DFT results

formula; space group; system; measured; method; remark; result
B2 cobalt monosilicide; -; -; -; r2SCAN meta-GGA; -; volume per atom 11 Å^3/atom
zinc monoxide (ZnO); -; -; band gap 3.44 eV (wurtzite, direct, low temperature); GW (G0W0 from PBEsol); -; calculated lowest direct bandgap 2.113 eV
orthorhombic palladium gold tin antimonide (PdAuSn4Sb4); No. 21; +2.4% [010] uniaxial strain, lateral dimensions fixed; -; DFT (PBEsol); doubtful; "N(E) within ~0.2 eV of E_F 0.507 states/eV per atom; energy relative to the unstrained structure 4.295 meV per atom"
L12 Ni3Fe; No. 221; -; C11 246 GPa (298 K); DFT (PBEsol); -; "N(E) within ~0.2 eV of E_F 0.761 states/eV per atom; Fermi-surface average of v_F 2.869 10⁵ m/s; DOS spin polarization near E_F -59.09 %; Hill shear modulus 107.8 GPa; Young's modulus (Voigt–Reuss–Hill average) 278.7 GPa; elastic modulus C11 315.2 GPa"
hexagonal yttrium monotelluride (YTe); No. 187; -; -; DFT (PBEsol); -; "N(E) within ~0.2 eV of E_F 1.321 states/eV per atom; Fermi-surface average of v_F 2.726 10⁵ m/s"
PbSiBiSb; R3m; -; -; DFT-LDA; -; volume per atom 30 Å^3/atom
trigonal elemental selenium (Se); No. 152; -; a = 4.364 Å (300 K), density 4.8 g/cm³ (hexagonal, 300 K); PBE+D3(BJ); -; "lattice parameter along the a axis 4.059 Å; lattice parameter c 5.136 Å; D_calc 5.367 g cm⁻³; ⟨d_NN⟩ 2.445 Å; shortest Se–neighbor distance in the first coordination shell 2.445 Å; longest Se bond length in the first coordination shell 2.445 Å"
rhombohedral nickel titanium chloride (NiTiCl6); No. 146; +1.5% equibiaxial strain in (0001); -; rev-vdW-DF2; -; magnetization M 0.2 μ_B/atom
tetragonal strontium titanium tin oxide (Sr2TiSnO6); No. 123; -; -; DFT (PBEsol); -; "D_calc 5.752 g cm⁻³; ⟨d_NN⟩ 2.123 Å; lattice parameter along the a axis 3.989 Å; lattice parameter c 7.943 Å; Sr-site bond distance averaged over the first neighbor shell 2.806 Å"
InSbSe2Te; -; two-dimensional (2D) nanosheet; -; WC; doubtful; IP 5.8 eV
rhombohedral lithium aluminum ditelluride (LiAlTe2); No. 166; -; -; mBJ; -; calculated band-gap energy 0.6 eV
Na6Te5O; P31m; -; -; MACE-MPA-0 (machine-learned potential); -; volume per atom 32 Å^3/atom